At the PET-OMat-S+D3(BJ) (machine-learned potential) level, monoclinic YInTe₂Cl₂ (Pc, monoclinic) (remark: without LO-TO splitting) shows a maximum zone-center phonon frequency (no LO-TO splitting) of 250 cm^-1.

At the MEAM (force field) level, monoclinic CoCu (P2/m, monoclinic) (remark: without LO-TO splitting) shows a maximum zone-center phonon frequency (no LO-TO splitting) of 246 cm^-1.

According to PET-MAD-S 1.6 (machine-learned potential), NbMo2 (P-3m1) (remark: without LO-TO splitting) has a maximum zone-center phonon frequency (no LO-TO splitting) of 236 cm^-1.

According to PBEsol, rhombohedral Zn₅S₂Te₃ (R3m, rhombohedral) (remark: without LO-TO splitting) has a maximum zone-center phonon frequency (no LO-TO splitting) of 320 cm^-1.

At the PBE level, Zn5S3SeTe (Imm2) (remark: without LO-TO splitting) shows a maximum zone-center phonon frequency (no LO-TO splitting) of 300 cm^-1.

At the SevenNet-l3i5 (machine-learned potential) level, trigonal ScInGa₂O₆ (P3̄m1, trigonal) (remark: without LO-TO splitting) shows a maximum zone-center phonon frequency (no LO-TO splitting) of 630 cm^-1.

According to SevenNet-0+D3(BJ) (machine-learned potential), trigonal In₂SeS (P3̄m1, trigonal) (remark: without LO-TO splitting) has a maximum zone-center phonon frequency (no LO-TO splitting) of 280 cm^-1.

At the r2SCAN level, In2CS (R3m) (remark: without LO-TO splitting) shows a maximum zone-center phonon frequency (no LO-TO splitting) of 539 cm^-1.

According to PET-OMAD-S+D3(BJ) (machine-learned potential), monoclinic HfSn₂S₅Se (Cm, monoclinic) (remark: without LO-TO splitting) has a maximum zone-center phonon frequency (no LO-TO splitting) of 329 cm^-1.

At the PET-OMAD-S (machine-learned potential) level, tetragonal WMoGe₂Si₂ (P4mm, tetragonal) (remark: without LO-TO splitting) shows a maximum zone-center phonon frequency (no LO-TO splitting) of 367 cm^-1.

According to Stillinger-Weber (force field), tetragonal CdZn₄S₅ (I4̄m2, tetragonal) (remark: without LO-TO splitting) has a maximum zone-center phonon frequency (no LO-TO splitting) of 464 cm^-1.

At the PET-MAD-S 1.6 (machine-learned potential) level, InGaAlP3 (Imm2) (remark: without LO-TO splitting) shows a maximum zone-center phonon frequency (no LO-TO splitting) of 428 cm^-1.

According to SevenNet-0 (machine-learned potential), monoclinic MoCrSi₂ (P2₁, monoclinic) (remark: without LO-TO splitting) has a maximum zone-center phonon frequency (no LO-TO splitting) of 336 cm^-1.

According to PET-OMat-S (machine-learned potential), In2GaSb3 (Imm2) (remark: without LO-TO splitting) has a maximum zone-center phonon frequency (no LO-TO splitting) of 191 cm^-1.

At the MACE-MPA-0 (machine-learned potential) level, tetragonal Nb₂WMo₂ (I4/mmm, tetragonal) (remark: without LO-TO splitting) shows a maximum zone-center phonon frequency (no LO-TO splitting) of 264 cm^-1.

According to PBEsol, rhombohedral Li₂TaNbO₆ (R3̄, rhombohedral) (remark: without LO-TO splitting) has a maximum zone-center phonon frequency (no LO-TO splitting) of 890 cm^-1.